According to r²SCAN, a free-standing [100] NW (diameter 1.08 nm) of ScAl intermetallic (Pm-3m) (16 atoms per repeat, as Al8Sc8) (remark: this method missed its lab check on elements' work functions; magnetic here, unlike the bulk, perhaps spuriously) has a work function Φ of 3.57 eV.
At the r2SCAN+rVV10 level, Nb(110) + 1.1 Br/nm² (adsorbed on the bare surface) (0.92 nm² cell) (remark: this method missed its lab check on level shifts) shows a WF of 4.52 eV and a Δφ vs. the unmodified surface of -0.17 eV.
At the RPBE//r2SCAN+rVV10 level, Rh(111) + 8.0 Cl/nm² (adsorbed on the bare surface) (0.75 nm² cell) (remark: r2SCAN+rVV10 missed its lab check on level shifts; r2SCAN+rVV10's magnetism here may be an artefact) shows a WF of 5.60 eV and a Δφ vs. the unmodified surface of 0.61 eV.
According to RPBE on rescaled r2SCAN geometries, a free-standing 0.39 nm thick (111) film of HfN (Fm-3m) (3 atomic layers, both faces Hf-terminated) (remark: this method missed its lab check on elements' work functions) has a work function Φ of 4.48 eV.